Compound	Space group	Method	Energy of formation [eV per atom]
C5H8O3	No. 15	r2SCAN+rVV10	-0.49
Pd3RuY4	No. 123	r²SCAN	-0.78
K4MnRu4(CO3)8·8H2O	No. 2	r2SCAN+U+rVV10	-1.41
Na2ZrSi4O11·2H2O	P21/c	r²SCAN	-2.53